DFT results

| formula | space group | theory | remark | energy relative to hcp [meV atom⁻¹] |
|---|---|---|---|---|
| Cd | Im-3m | r2SCAN+D3(BJ) | doubtful: it includes the strain energy of another functional's geometry | 99.12 |
| palladium (Pd) | - | revPBE | doubtful: it includes the strain energy of another functional's geometry | -34.84 |